First-principles data

| Crystal | Case | Theory | Remark | Result |
|---|---|---|---|---|
| a-Si3N4 with 4.3 NH2/nm² and 4.3 NH/nm² | reaction [C6H5S]* + MoO2Cl2 → Cl* + [C6H5S]MoO2Cl at a full inhibitor layer of benzenethiol (bound by PhSH + NH2* → C6H5S* + NH3; 3.4 per nm²), A = 1.16 nm², P = 10 Pa | transition-state theory on optB88-vdW//r2SCAN+rVV10 | not checked against measurements; its edge-sharing tetrahedra may be unusually reactive; one patch of a glass that a learned potential made; the slab has a lower form; with estimated vibrations | log10 of the rate constant of the reaction from the adsorbed state in s⁻¹ (400 °C) 0.5 |
| Cu2O(100) with bridging OH at an areal density of 5.6/nm², standing in for copper's native oxide | reaction Hf(NMe2)4 → Hf(NMe2)3* + NMe2* (Hf(NMe2)4 = tetrakis(dimethylamido)hafnium) at a full inhibitor layer of 3-hexyne (bound by hexyne + H* → C6H11*; 2.8 per nm²), A = 1.43 nm², P = 10 Pa | transition-state theory on optB88-vdW//r2SCAN+rVV10 | not checked against measurements; a higher saddle may lie on the way; an unconfirmed saddle; with estimated vibrations | log10 of the rate constant of the reaction from the adsorbed state in s⁻¹ (250 °C) -13.7 |
| amorphous Al2O3 surface with an OH density of 7.2 nm⁻² | reaction Mo(CO)6 → Mo(CO)5* + CO at a full inhibitor layer of butyltrihydroxysilane (bound by Si(nBu)(OH)3 + OH* → SiC4H11O3* + H2O; 3.6 per nm²), less one molecule per cell,, A = 1.11 nm², P = 10 Pa | transition-state theory on ωB97M-V//r2SCAN+rVV10 | not checked against measurements; one patch of a glass that a learned potential made; the slab has a lower form; with estimated vibrations | log10 of the rate constant of the reaction from the adsorbed state in s⁻¹ (250 °C) -9.8 |
| ruthenium (0001) surface with an ordered (2×2) oxygen adlayer in hcp hollows at 1/4 monolayer coverage | reaction SiMe3(NMe2) → SiMe3* + NMe2* (SiMe3(NMe2) = (dimethylamino)trimethylsilane), A = 1.01 nm², P = 10 Pa | transition-state theory on optB88-vdW//r2SCAN+rVV10 | r2SCAN+rVV10 missed its lab check on sticking probabilities; a higher saddle may lie on the way; with estimated vibrations | log10 of the rate constant of the reaction from the adsorbed state in s⁻¹ (250 °C) 5.1 |
| amorphous HfO2 surface with an OH density of 6.7 nm⁻² | reaction HfCl4 → HfCl3* + Cl* at a full inhibitor layer of benzenethiol (bound by PhSH + OH* → C6H5S* + H2O; 4.2 per nm²), A = 1.19 nm², P = 10 Pa | transition-state theory on rev-vdW-DF2//r2SCAN+rVV10 | not checked against measurements; one patch of a glass that a learned potential made; with estimated vibrations | log10 of the rate constant of the reaction from the adsorbed state in s⁻¹ (250 °C) 3.5 |
| amorphous SiO2 with 4.1 OH per nm² | reaction Ru(tmm)(CO)3 → Ru(tmm)(CO)2* + CO (Ru(tmm)(CO)3 = tricarbonyl(trimethylenemethane)ruthenium) at a full inhibitor layer of tris(dimethylamino)(methyl)silane (bound by SiMe(NMe2)3 + H* → SiC5H15N2* + C2H7N; 1.4 per nm²), less one molecule per cell,, 1.45 nm² cell, gas at 10 Pa | transition-state theory on HSE06-D3(BJ)//r2SCAN+rVV10 | not checked against measurements; an unconfirmed saddle; one patch of a glass that a learned potential made; the slab has a lower form; with estimated vibrations | log10 of the rate constant of the reaction from the adsorbed state in s⁻¹ (250 °C) -5.9 |
| pristine W(110) | reaction Mo(CO)6 → Mo(CO)5* + CO* at a full inhibitor layer of hexanethiol (bound by HexSH → C6H13S* + ½ H2; 6.1 per nm²), A = 1.48 nm², P = 10 Pa | transition-state theory on rev-vdW-DF2//r2SCAN+rVV10 | not checked against measurements; from a constrained structure, not a true saddle; other bonds change too; the inhibitors move aside, over an unknown barrier; the top may be a constrained point on the way into the layer; with estimated vibrations | log10 of the rate constant of the reaction from the adsorbed state in s⁻¹ (250 °C) -20.2 |
| silicon (100) surface, 2×1 dimer reconstruction, with one hydrogen atom on each dimer atom | reaction SiCl4 → SiCl3* + Cl* (opening one of the surface's Si-Si bonds), A = 1.18 nm², P = 10 Pa | transition-state theory on ωB97M-V//r2SCAN+rVV10 | r2SCAN+rVV10 missed its lab check on sticking probabilities; other bonds change too; with estimated vibrations | log10 of the rate constant of the reaction from the adsorbed state in s⁻¹ (250 °C) -10.5 |
| amorphous InGaZnO4 surface with an OH density of 6.9 nm⁻² | reaction O-H* + MoO2Cl2 → O-MoOCl2(OH)*, A = 1.16 nm², P = 10 Pa | transition-state theory on rev-vdW-DF2//r2SCAN+rVV10 | this method missed its lab check on sticking probabilities; a lower path may exist; one patch of a glass that a learned potential made; the adsorbed molecule has a nearly broken bond; the slab has a lower form; with estimated vibrations | log10 of the rate constant of the reaction from the adsorbed state in s⁻¹ (250 °C) 6.9 |
| pristine TiN(100) | reaction Ru(tmm)(CO)3 → Ru(tmm)(CO)2* + CO* (Ru(tmm)(CO)3 = tricarbonyl(trimethylenemethane)ruthenium) at a full inhibitor layer of benzenethiol (bound by PhSH → C6H5S* + ½ H2; 2.8 per nm²), A = 1.78 nm², P = 10 Pa | transition-state theory on optB88-vdW//r2SCAN+rVV10 | not checked against measurements; a higher saddle may lie on the way; from a constrained structure, not a true saddle; its electronic state is in doubt; other bonds change too; with estimated vibrations | log10 of the rate constant of the reaction from the adsorbed state in s⁻¹ (250 °C) 0.4 |
| amorphous MoO3 with 4.1 OH per nm² (a model of molybdenum's native oxide) | reaction O-H* + Ru(C6H6)(chd) → O-Ru(chd)(C6H6·H)* (Ru(C6H6)(chd) = (benzene)(1,3-cyclohexadiene)ruthenium), 1.46 nm² cell, gas at 10 Pa | transition-state theory on optB88-vdW//r2SCAN+rVV10 | r2SCAN+rVV10 missed its lab check on sticking probabilities; a lower path may exist; from a constrained structure, not a true saddle; its electronic state is in doubt; one patch of a glass that a learned potential made; with estimated vibrations | log10 of the rate constant of the reaction from the adsorbed state in s⁻¹ (250 °C) -8.5 |
| amorphous Ta2O5 with 4.7 OH per nm² | reaction O-H* + Hf(NMe2)4 → O-Hf(NMe2)3* + HNMe2 (Hf(NMe2)4 = tetrakis(dimethylamido)hafnium) at a full inhibitor layer of butanethiol (bound by BuSH + OH* → C4H9S* + H2O; 3.1 per nm²), 1.27 nm² cell, gas at 10 Pa | transition-state theory on optB88-vdW//r2SCAN+rVV10 | not checked against measurements; from a constrained structure, not a true saddle; one patch of a glass that a learned potential made; the slab has a lower form; with estimated vibrations | log10 of the rate constant of the reaction from the adsorbed state in s⁻¹ (250 °C) 5.4 |
| clean C54-TiSi2(001) | reaction MoCp2H2 → MoH2(C5H5)* + C5H5* (MoCp2H2 = bis(cyclopentadienyl)dihydridomolybdenum), A = 1.57 nm², P = 10 Pa | transition-state theory on rev-vdW-DF2//r2SCAN+rVV10 | this method missed its lab check on sticking probabilities; a higher saddle may lie on the way; other bonds change too; the adsorbed molecule has a nearly broken bond; the slab has a lower form; with estimated vibrations | log10 of the rate constant of the reaction from the adsorbed state in s⁻¹ (250 °C) 3.7 |
| pristine Mo(110) | reaction Mo(C6H6)2 → C12H11Mo* + H* (by C-H scission) at a full inhibitor layer of acetic acid (bound by AcOH → C2H3O* + O* + ½ H2; 3.9 per nm²), less one molecule per cell,, A = 1.54 nm², P = 10 Pa | transition-state theory on optB88-vdW//r2SCAN+rVV10 | not checked against measurements; a spectator ligand has slipped on or left its metal; an unconfirmed saddle; the inhibitors move aside, over an unknown barrier; with estimated vibrations | log10 of the rate constant of the reaction from the adsorbed state in s⁻¹ (250 °C) 12.3; log10 of the reverse rate constant in s⁻¹ (250 °C) 7.5 |
| Si0.5Ge0.5(100)-(2×1):H (1 H per dimer atom) | reaction PCl3 → PCl2* + Cl* (opening one of the surface's Si-Ge bonds), A = 1.22 nm², P = 10 Pa | transition-state theory on HSE06-D3(BJ)//r2SCAN+rVV10 | r2SCAN+rVV10 missed its lab check on sticking probabilities; a lower path may exist; one random arrangement of the alloy; with estimated vibrations | log10 of the rate constant of the reaction from the adsorbed state in s⁻¹ (250 °C) -1.4 |
| AlN(0001) with 75% of the surface Al atoms bearing NH2 and 25% bearing NH3 | reaction NH2* + Hacac → acac* + NH3 (Hacac = acetylacetone (enol)), A = 1.00 nm², P = 10 Pa | transition-state theory on ωB97M-V//r2SCAN+rVV10 | r2SCAN+rVV10 missed its lab check on sticking probabilities; an upper limit; from a constrained structure, not a true saddle; the polar slab has an unscreened field; with estimated vibrations | log10 of the rate constant of the reaction from the adsorbed state in s⁻¹ (250 °C) -26.1 |
| a-Si2N2O with NH2, OH and NH surface densities of 1.7, 3.4 and 3.4 nm⁻² | reaction O-H* + AsH3 → O-AsH2* + H2, A = 1.18 nm², P = 10 Pa | transition-state theory on HSE06-D3(BJ)//r2SCAN+rVV10 | r2SCAN+rVV10 missed its lab check on sticking probabilities; its edge-sharing tetrahedra may be unusually reactive; one patch of a glass that a learned potential made; the slab has a lower form; with estimated vibrations | log10 of the rate constant of the reaction from the adsorbed state in s⁻¹ (250 °C) -12.3 |
| amorphous TiO2 surface with an OH density of 4.1 nm⁻² | reaction [C5H7O2]* + HfCl4 → Cl* + [C5H7O2]HfCl3* at a full inhibitor layer of acetylacetone (enol) (bound by Hacac + OH* → C5H7O2* + H2O; 2.0 per nm²), less one molecule per cell,, A = 1.46 nm², P = 10 Pa | transition-state theory on rev-vdW-DF2//r2SCAN+rVV10 | not checked against measurements; from a constrained structure, not a true saddle; one patch of a glass that a learned potential made; with estimated vibrations | log10 of the rate constant of the reaction from the adsorbed state in s⁻¹ (250 °C) 7.4 |
| bare Co(0001) | reaction MoO2Cl2 → MoOCl2* + O* at a full inhibitor layer of (dimethylamino)trimethylsilane (bound by SiMe3(NMe2) → SiC5H14N* + ½ H2; 2.0 per nm²), 1.47 nm² cell, gas at 10 Pa | transition-state theory on rev-vdW-DF2//r2SCAN+rVV10 | not checked against measurements; its electronic state is in doubt; with estimated vibrations | log10 of the rate constant of the reaction from the adsorbed state in s⁻¹ (400 °C) 6.1 |
| disordered RuO2 layer on Ru(0001), with 3.8 OH per nm² (a model of ruthenium's native oxide) | reaction SiMe2(NMe2)2 → SiMe2(NMe2)* + NMe2* (SiMe2(NMe2)2 = bis(dimethylamino)dimethylsilane), 1.57 nm² cell, gas at 10 Pa | transition-state theory on rev-vdW-DF2//r2SCAN+rVV10 | this method missed its lab check on sticking probabilities; includes a change of the surface's moments; includes a rearrangement of the surface; its electronic state is in doubt; one patch of a glass that a learned potential made; with estimated vibrations | log10 of the rate constant of the reaction from the adsorbed state in s⁻¹ (250 °C) 2.1 |